harmonic transition-state theory on optB88-vdW//rev-vdW-DF2 gives the elementary step SiI3CH3* + * → SiI2CH3* + I* on Mo(110) (remark: the same calculation in rev-vdW-DF2 missed its lab check on barriers; it probably has a faster way to split; no saddle, as the path falls straight to the products; a reactant or product has no intact minimum; further bonds break past the saddle) a log10 of the reverse rate constant in s⁻¹ at 300 °C, per site at unit coverages of -9.3.

harmonic transition-state theory on rev-vdW-DF2 predicts that the reaction Si2H6* → 2 SiH3* on Ru(0001) precovered with 5.9 Cl per nm² (1.02 nm² cell) (remark: this method missed its lab check on clean surfaces' barriers; the barrier may be too low, as DFT didn't follow the whole path) has a log10 of the reverse rate constant in s⁻¹ at 300 °C, per site at unit coverages of 0.8 and a log10 of the reactive uptake coefficient at 300 °C, excluding site blocking by the layer of 0.0.

harmonic transition-state theory on rev-vdW-DF2 predicts that the reaction H2O* → OH* + H* on Ir(211) precovered with 14.6 F per nm² (1.09 nm² cell) (remark: this method missed its lab check on clean surfaces' barriers; the layer rearranges into a lower form than its reference; the layer rearranges into a higher form than its reference, and a lower one may exist; the layer has a lower arrangement that the search missed; the barrier may be too high, as the path starts above the reactants' lowest state) has a log10 of the reverse rate constant in s⁻¹ at 300 °C, per site at unit coverages of 6.8.